Calculated properties

V₃Se₃S [Cm, monoclinic] by DFT (r2SCAN) -> volume per atom 19 Å^3/atom
Ni₃AgCo₂Sn₂ intermetallic [Pm, monoclinic] by PET-OMat-S (machine-learned potential) -> volume per atom 14 Å^3/atom